Simulation summary

We ran r2SCAN+rVV10 with HSE06 band edges on the tetragonal ZrSiSe(001)/orthorhombic Si₂CN₄(100) interface (remark: this method failed a lab check: a barrier's change between two metals on one substrate) and found that its electron barrier height is 2.98 eV and its hole barrier height is 2.79 eV.
When an orthorhombic Cs₂Se₃(010)/monoclinic Al₂O₃(100) junction is calculated with r2SCAN+rVV10 with HSE06 band edges, the valence band lineup (Cs₂Se₃ measured from Al₂O₃) is 3.01 eV and the conduction band lineup (Cs₂Se₃ measured from Al₂O₃) is -1.99 eV.
When a crystalline Rh₃Pt/HfO₂ gate stack, with 7 interfacial O atoms per nm² is calculated with r²SCAN (remark: a learned potential made the glass; this method failed its lab check), the effective work function is 6.063 eV.
When the GaN–Ba₀.₇Sr₀.₃O interface is calculated with r2SCAN with hybrid band edges (remark: a learned potential made the glass; this method failed a lab check: barrier for electrons), the conduction-edge offset (barrier for electrons) is 0.556 eV.
When R-3 BaSnF6(10-10) on Fm-3m BaTe(100) is calculated with r2SCAN+rVV10 with HSE06 band edges, the valence band lineup (BaSnF₆ measured from BaTe) is -6.67 eV and the conduction band lineup (BaSnF₆ measured from BaTe) is -0.96 eV.
When a largely disordered Ca₃Sc/Al₂O₃ gate stack, with 4.5 interfacial O atoms per nm² is calculated with r2SCAN with HSE06 band edges (remark: a learned potential made the glass; doubtful), the hole barrier height is 5.197 eV.
When the 4H-SiC–Sr₀.₈Mg₀.₂O interface is calculated with dielectric-dependent PBE0 (remark: a learned potential made the glass), the calculated energy gap of the insulator is 4.582 eV.
We ran r²SCAN on amorphous Ga0.6Zr0.4O1.7 on 4H-SiC (remark: a learned potential made the glass) and found that its gate dielectric density is 5.076 g/cm³ and its relative permittivity of the insulating film at optical frequencies is 3.842.